First-principles data

baddeleyite-type hafnium oxide, H_i-N_i complex, total magnetic moment 1 μB for q = +1 and 0 μB for q = 0, metastable configuration at q = +1 by HISS (remark: one charge is never the lowest (negative U); such values missed their lab check) → vertical emission energy for radiative electron capture at charge state +1 2.70 eV, vertical photoionization energy for electron emission from charge state 0 6.32 eV
perovskite SrTiO3 with 3 Ba for Sr in 4 formula units, lowest arrangement found, (110) film at 0% biaxial strain, space group Pm, pseudocubic axes a ≤ b, single domain at 0 K and fixed strain by DFT-PBEsol (remark: the same calculation in r2SCAN+rVV10 missed its lab check; for one orientation of the dopants; the cell is polar, so this may be a frozen ferroelectric's response; omits the quantum motion that keeps real SrTiO3 non-polar) → orientationally averaged static dielectric constant 75.3, static relative permittivity along the film normal 58.5, total (electronic + ionic) dielectric constant along a 75.1, εb(0) 75.1, static k value in the c direction 75.6
gas-phase dissociation SnCpMe3⁻ (rearranged) → SnMe3⁻ + Cp by ωB97M-V//ωB97X-D3(BJ) (remark: not checked against measurements) → D(0 K) 0.91 eV
gaseous MoO2Cl(NMe2)⁻, doublet, anion of: chloro(dimethylamido)dioxomolybdenum by ωB97X-D3(BJ) → maximum bond angle θ(N-Mo-O) 109 °, O–Mo–O angle 116 °
gas-phase dissociative ionization e⁻ + CoCp(NH3) → CoCp⁺ + NH3 + 2 e⁻ by r²SCAN-D4//ωB97X-D3(BJ) (remark: not checked against measurements) → thermodynamic energy threshold E_thr at 0 K 8.20 eV
InAs (F-43m) with C on 3.12% of the As sites (5.6×10²⁰ cm⁻³), periodic array of neutral dopants, at the undoped r2SCAN+rVV10 lattice, no spin-orbit coupling by TASK on r²SCAN geometries (remark: not checked against measurements) → host-core-aligned shift of the valence band maximum (VBM) with doping 0.032 eV, remaining spectral weight at the top of the valence band 98 %, proportion of the VBM wavefunction residing on C 2.1 %, ΔE_CBM (doped minus undoped, host cores aligned) -0.078 eV, spectral weight retained by the conduction band edge 96 %, C share of the CB edge 2.7 %
otherwise Cl-covered Si(001)-2×1, reaction C2H4(g) → C2H4* (addition to dangling bonds; one C atom bonds to each site) at the two atoms of one dimer (bare Ge and bare Ge), 2.36 nm² cell by RPBE//r²SCAN+rVV10 (remark: not checked against measurements) → adsorption energy before reaction (negative if bound) -0.19 eV, product energy referenced to the separated reactants -0.86 eV
amorphous In-Ga-Zn oxide (In:Ga:Zn = 1:1:2), Zn atom (neighbours O at 1.89, 1.90 and 2.06 Å; H at 1.71 Å; nearest metal Zn at 3.08 Å; 1.71 Å from the defect) at an O vacancy holding one H (charge +1; as H on metal; the missing O was bonded to 2 In and 2 Zn; nearest metals Zn at 1.8 Å, In at 2.1 Å, In at 2.3 Å, Zn at 2.5 Å and In at 3.1 Å) by HSE06 on r²SCAN geometries (remark: such values missed their lab check; a learned potential made the glass; the sign means little, as η is near 1) → zinc-67 quadrupolar coupling C_Q 24.3 MHz, ηQ 0.94
YAG garnet, As_Y defect, chemical potentials referenced to the elemental phases by r²SCAN with HSE06 band edges (remark: not checked against measurements) → E_form (EF at midgap) 8.70 eV, energetically most favorable charge state, Fermi level halfway between VBM and CBM 0.00 e
amorphous TiO2 with 4.1 OH per nm², reaction O-[C4H12NSi]* + TiCl4 → O-TiCl3* + [C4H12NSi]Cl* at a full inhibitor layer of bis(dimethylamino)dimethylsilane (bound by SiMe2(NMe2)2 + H* → SiC4H12N* + C2H7N; 2.0 per nm²), 1.46 nm² cell, gas at 10 Pa by transition-state theory on rev-vdW-DF2//r²SCAN+rVV10 (remark: not checked against measurements; one patch of a glass that a learned potential made; the product can fall back, so it assumes a further step that takes 1 s; with estimated vibrations) → log10 of the site-normalised net rate (s⁻¹) at 150 °C, parallel reactions not considered -10.7, log10 of the site-normalised net rate (s⁻¹) at 250 °C, parallel reactions not considered -11.2, log10 of the site-normalised net rate (s⁻¹) at 350 °C, parallel reactions not considered -11.6
amorphous In-Ga-Zn oxide (In:Ga:Zn = 2:1:1), In atom (bonded to 5 O; to 6 O without the defect; 3.91 Å from the defect) at an O vacancy holding one H (charge +1; as H on metal; the missing O was bonded to 2 Ga and 1 Zn; nearest metals Ga at 1.9 Å, Zn at 1.9 Å, Ga at 2.4 Å, Ga at 2.4 Å and Ga at 3.4 Å) by DFT-r2SCAN (remark: such values missed their lab check, which had only other elements; a learned potential made the glass) → ¹¹⁵In quadrupole coupling C_Q (eQV_zz/h) 296 MHz, ηQ 0.48
conversion of adsorbed IrCl(CO)3 and adsorbed AlI3 into adsorbed Ir(CO)3 and adsorbed AlClI3 on Al/Ir-terminated IrAl(110) by rev-vdW-DF2 (remark: this method puts whole depositions too far uphill; a bond is so stretched that an adsorbate may be little more than its pieces) → energy change of the surface reaction, each species adsorbed on its own -0.84 eV
reaction Al(N(CH3)2)(iPr-amd)* → Al(iPr-amd)* + N(CH3)2* on Al/Co-terminated CoAl(110), iPr-amd: N,N'-diisopropylacetamidinate by optB88-vdW//rev-vdW-DF2 (remark: the same calculation in rev-vdW-DF2 missed its lab check) → activation energy from the adsorbed reactant 0.76 eV
aqueous cleavage of the In-O bond of In(OH)2(H2O)-OSn(OH)3 (a cluster model of an oxide of In, Ga, Zn or Sn, such as IGZO or ITO) by OH⁻, microsolvated by 3 additional H2O, c(etchant) = 1 mol/L, bond hydrolysis by PBE0-D3(BJ)/SMD//B3LYP-D4 (remark: this method missed its lab check; the change with temperature is unreliable; the metal has fewer neighbors than in many solids, so may react far more easily than its film; the metal may hold too few waters; ωB97M-V's barriers on metals are below measured ones; forms with a further bridge, which can be much lower, were left out) → log10 of the reaction rate per bond in 1/s from the Eyring equation at 80 °C with 1 M etchant 7.6
HZO in Pc, Si_Hf-V_Zr complex, polar orthorhombic phase, Hf and Zr in alternate (001) planes, charge -4, C1 symmetry, local vibrational mode: the 2nd highest of 4, mainly a stretch of O-Si by DFT-r2SCAN (remark: its lab check passed, but had no case like this) → isotopic shift Δν in the harmonic approximation (³⁰Si relative to ²⁸Si at the Si atom of the defect) -9.5 cm⁻¹, ¹⁶O → ¹⁸O isotope shift of the harmonic frequency for an O atom 1.63 Å from the defect Si atom -24.6 cm⁻¹
β-Si3N4(0001) surface terminated with 6.0 NH2 and 6.0 NH per nm², gain peak (mostly the scissor of NH2 bonded to two Si) in the infrared difference spectrum (after less before, reacting groups only, field normal to the surface, 20 cm-1 line width) of the step N-MoF5* + NH3 → N-MoF4(NH2)* + HF (earlier: MoF6 binds at N-H and loses F as HF; one surface proton had also moved), simulation cell of 1.5 nm² by r²SCAN+rVV10 (remark: not checked against measurements; the product may have lower forms) → IR band strength gained per cell, quoted for a single line with the same peak height 21 km/mol
the gas-phase dissociative ionization e⁻ + MoF3Cl → MoF3 + Cl⁺ + 2 e⁻ by CCSD(T)//ωB97X-D3(BJ) (remark: not checked against measurements) → thermodynamic energy threshold E_thr at 0 K 16.12 eV
gas-phase reaction Ta(NMe2)5 + NH3 → Ta(NH2)(NMe2)4 + HNMe2 by PBE0-D3(BJ) (remark: not checked against measurements) → reaction enthalpy change, ΔH_rxn (298 K) -4.9 kJ/mol, ΔS_rxn at 298 K and 1 bar 42 J/(mol K)
cubic zinc sulfide, Sn_Zn defect, total spin moment of 1 μB in the +1 charge state and 0 μB in the 0 charge state by DFT-HSE06 (remark: such barriers missed their lab check, and real ones can be far lower) → electron capture barrier Eb (classical, CCD, initial charge state q = +1) 0.88 eV, Marcus barrier for conduction-band electron capture by the +1 charge state 0.34 eV, Eb,p (classical, CC diagram, q = 0 before capture) 0.78 eV, Marcus hole-capture barrier, q = 0 0.59 eV
gaseous SiI2, N2 bath gas at 100 Pa, reactant at 10 Pa by unimolecular rate theory on PBE0-D3(BJ) (remark: the same calculation in ωB97M-V missed its lab check on main-group rates) → log10 of an upper bound on the total one-step unimolecular decomposition rate in s⁻¹ at 100 °C -27.9, log10 of an upper bound on the total one-step unimolecular decomposition rate in s⁻¹ at 200 °C -20.0, log10 of an upper bound on the total one-step unimolecular decomposition rate in s⁻¹ at 300 °C -14.9, log10 of an upper bound on the total one-step unimolecular decomposition rate in s⁻¹ at 400 °C -11.4
gas-phase reaction RuCl4 + CH3OH → Ru(CH3O)Cl3 + HCl by PBE0-D3(BJ)//ωB97X-D3(BJ) (remark: the same calculation in ωB97M-V missed its lab check on transition metals' reaction enthalpies; a ground state's spin is unsure) → enthalpy change from reactants to products at 298 K 23.3 kJ/mol
a shorted capacitor of wurtzite Al0.75Sc0.25N (0001) between B-ended TiB2(0001) electrodes, 8 cation planes thick, ordered alloy with zigzag chains of the rarer cation, AlB2-type TiB2 strained to fit the film, abrupt single-domain model by PBEsol on r²SCAN+rVV10 geometries (remark: the same calculation in HSE06 missed its lab check; the electrode is strained by up to 6.8%) → electron Schottky barrier height with polarization pointing away from the interface 1.12 eV, Φn (P pointing toward the interface) 2.34 eV, hole SBH at the interface on the tail side of the polarization vector 2.64 eV, hole Schottky barrier height with polarization pointing toward the interface 1.41 eV
aluminum in Fm-3m, (111) cleavage through a layer of substitutional Ta on Al sites, 1 Ta per 4 primitive in-plane unit cells (planar density 3.63 × 10¹⁴ cm⁻²), electrically neutral cell, fracture plane between layers initially 2.30 Å apart by PBEsol on rescaled r²SCAN geometries (remark: not checked against measurements) → relaxed work of separation W_sep (both surfaces combined) 2.26 J/m²
amorphous indium gallium zinc oxide with an atomic ratio of In:Ga:Zn = 1:2:1, O atom (bonded to 1 In, 2 Ga and 1 Zn; 2.72 Å from the defect) at interstitial H (charge +1; as a hydroxyl; nearest metals Ga at 2.5 Å, In at 2.7 Å, Zn at 2.7 Å, In at 2.9 Å and Ga at 2.9 Å) by HSE06 on r²SCAN geometries (remark: such values missed their lab check; a learned potential made the glass) → C_Q(¹⁷O) 4.72 MHz